Calculated properties

Si in Fd-3m, zirconium on the silicon site at the undissociated 60° dislocation, Burgers vector 1/2⟨110⟩, line along ⟨110⟩, glide plane (111), core structure: glide set, with a 5/7 ring and its core atoms paired along the line, one defect per 15.4 Å of line / DFT (r2SCAN) (remark: this method missed its lab check) / dislocation binding energy for a Fermi level 0.21 eV above the valence band maximum, positive if attractive: 1.70 eV / dislocation binding energy for a Fermi level 0.34 eV above the valence band maximum, positive if attractive: 1.69 eV
Si3Ge (P-4m2) with a substitutional Al concentration of 1.9×10²⁰/cm³ (0.521% of Si lattice sites), ordered alloy, periodic array of neutral dopants, site beside 2 Si and 2 Ge, at the undoped r2SCAN lattice, a competing form, moved to the site beside 4 Si, site symmetry -42m / DFT (r2SCAN) (remark: not checked against measurements) / energy relative to the preferred form with site symmetry mm2: 0.18 eV / average first-shell distance around aluminum: 2.420 Å / magnitude of the Al off-centring from the lattice site: 0.00 Å
hexagonal GaN, (Li_Ga–Li_i) defect complex, charge 0, spin 1/2, about Cs symmetry, nucleus: Ga with 4 N at 1.91 to 1.97 Å and 1 Li at 2.62 Å, 1.97 Å from the atom with the most spin, mean of 2 alike / DD-PBE0 on HSE06 geometries / C_Q(⁶⁹Ga): 20.3 MHz / Voronoi atomic spin population ρ: -0.004 electrons
excess Cr atom in non-crystalline InGaZnO4, charge +4, Fermi level at mid-gap, mean over cells' lowest sites / PBEsol on r2SCAN geometries (remark: not checked against measurements; a learned potential made the glass; an electronic state is unsure) / solution energy with bulk chromium as the reference state: -3.54 eV / solution energy with a gas-phase Cr atom as reference: -8.29 eV
β-Ga2O3 in C2/m, Be_Ga, on the Ga site with 4 O neighbours at a mean 1.84 Å, net spin 1 μB at charge 0 and 0 μB at charge -1 / hybrid DFT (HSE06) (remark: the carrier changes its orbital on the way; the host also self-traps holes; from an extrapolated curve; such barriers missed their lab check, and real ones can be far lower) / classical hole capture barrier at charge -1 from the configuration coordinate diagram: 0.00 eV
amorphous gallium-zinc oxide (5:1 Ga:Zn), O atom (bonded to 2 Ga and 1 Zn; 3.58 Å from the defect) at an O vacancy (charge +2; the missing O was bonded to 3 Ga; nearest metals Ga at 2.2 Å, Ga at 2.4 Å, Ga at 2.5 Å, Ga at 2.5 Å and Ga at 2.8 Å) / HSE06 on r2SCAN geometries (remark: such values missed their lab check; a learned potential made the glass; includes a lasting rearrangement of the glass) / ¹⁷O NMR quadrupolar coupling parameter C_Q: -4.58 MHz
shorted FeCAP made of (001)-oriented Pca21 Hf0.5Zr0.5O2 and (111)-oriented, titanium-terminated TiN electrodes, 8 cation planes thick, ordered alloy, rock-salt TiN strained to fit the film, abrupt single-domain model, polarization counted from cubic fluorite, with 1/2 O removed for each outermost cation at its top interface, polarized toward the top interface / spin-polarized r2SCAN+rVV10 on geometries relaxed without spin (remark: the same calculation in HSE06 missed its lab check; the film became distorted at an interface) / Φ_n (P pointing away from the interface): 0.93 eV / electron barrier height for polarization directed toward the interface: 0.45 eV
ordered AlSb0.75As0.25 in P-43m, Hf_Al, an ordered alloy / hybrid DFT (HSE06) (remark: a further charge may be stable; this method missed its lab check) / highest thermodynamically stable charge state: 1 e / lowest stable charge state q: 0.00 e
amorphous indium-zinc oxide (1:3 In:Zn), In atom (with a share of the trapped electrons; neighbours O at 2.14, 2.18, 2.26 and 2.41 Å; nearest metal In at 2.93 Å; 2.09 Å from the defect) at an O vacancy (charge 0; the missing O was bonded to 2 In and 1 Zn; nearest metals In at 2.0 Å, In at 2.1 Å, Zn at 2.6 Å, Zn at 2.8 Å and Zn at 3.4 Å) / DFT (r2SCAN) (remark: such values missed their lab check, which had only other elements; a learned potential made the glass; it may ionize in a larger cell) / ¹¹⁵In NMR quadrupolar coupling parameter C_Q: 174 MHz / η_Q: 0.72
the reaction Ir(CH2CHCHCH2)(Cp)* → Ir(Cp)* + CH2CHCHCH2* on Ir(111) precovered with 1.9 (Cp) per nm², 1.61 nm² cell / rev-vdW-DF2 (remark: this method missed its lab check on clean surfaces' barriers; the layer has a lower arrangement that the search missed; DFT didn't follow the whole path) / intrinsic activation energy of the surface step, from the adsorbed reactant: 1.35 eV / transition-state energy relative to the gas-phase reactant: 0.45 eV
wurtzite AlN in P63mc, S on N's site next to Zr on Al's site, charge -1, spin 1/2, about C1 symmetry, nucleus: Al with 4 N at 1.83 to 1.91 Å, 3.12 Å from the atom with the most spin / r2SCAN on HSE06 geometries (remark: the ground state is unsure; the isotropic part lacks core polarization) / isotropic component of the aluminum-27 hyperfine interaction: 10.4 MHz / ²⁷Al anisotropic hyperfine constant b (A∥ = a + 2b): 1.05 MHz
AlCl adsorbed on Al-terminated NiAl(100) / rev-vdW-DF2 (remark: this method missed its lab check on binding energies) / harmonic ΔG_ads at 200 °C, 10 Pa: -1.46 eV / harmonic ΔG_ads at 300 °C, 10 Pa: -1.22 eV / harmonic ΔG_ads at 400 °C, 10 Pa: -0.99 eV
amorphous InGaZnO4 quenched at 3 K/ps, Ga atom (with a share of the trapped electrons; neighbours O at 1.89, 1.95 and 1.95 Å; nearest metal In at 2.66 Å; 1.56 Å from the defect) at an O vacancy holding one H (charge -1; as H on metal; the missing O was bonded to 1 In, 1 Ga and 1 Zn; nearest metals Ga at 1.6 Å, In at 1.9 Å, Zn at 1.9 Å, Ga at 3.2 Å and In at 3.5 Å) / HSE06 on r2SCAN geometries (remark: such values missed their lab check; a learned potential made the glass; metals trap two of the electrons, and in HSE06 such forms are almost never as stable as charge +1; includes a lasting rearrangement of the glass) / ⁷¹Ga quadrupole coupling C_Q (eQV_zz/h): 34.8 MHz / η_Q: 0.11
a 2-atom Zn cluster on α-cristobalite SiO2(101) with 4.9 single silanols per nm², lowest form found, unreacted with the surface / rev-vdW-DF2 (remark: the same calculation in r2SCAN+rVV10 missed its lab check; a cluster changed between flat and heaped in this method; the heaped form may be barely stable, or a saddle) / energy gain per atom on clustering of isolated adatoms (positive if clustering is favourable): 0.02 eV / adatom detachment energy (one atom, final state an isolated adatom): 0.04 eV / energy per metal atom referenced to the bulk phase of the metal: 0.96 eV / cohesive energy per atom of the adsorbed cluster, including its bonding to the surface, vs. free atoms (positive = bound): 0.14 eV
amorphous In-Ga-Zn-O (In:Ga:Zn = 2:1:1), O atom (bonded to 2 In and 1 Zn; 2.79 Å from the defect) at an O vacancy holding one H (charge -1; as H on metal; the missing O was bonded to 1 In, 1 Ga and 1 Zn; nearest metals Ga at 1.5 Å, In at 1.9 Å, Zn at 2.4 Å, Ga at 3.4 Å and Ga at 3.6 Å) / DFT (r2SCAN) (remark: such values missed their lab check; a learned potential made the glass; it may ionize in a larger cell; metals trap two of the electrons, and in HSE06 such forms are almost never as stable as charge +1) / ¹⁷O NMR quadrupolar coupling parameter C_Q: -3.94 MHz / η_Q: 0.75
adsorbate-free W(110) surface, ordered monolayer of the carboxylic acid C11H5F17O2 (R-COOH → RCOO* + ½ H2, R = 1H,1H,2H,2H-perfluorodecyl) / optB88-vdW on rev-vdW-DF2 geometries (remark: not checked against measurements; a small difference, which magnifies errors; at one density or more, a carboxylate has bent over, and binds through its carbon too) / differential reaction energy per molecule from 2.83 to 3.54 molecules/nm² (negative = favorable): -3.6 eV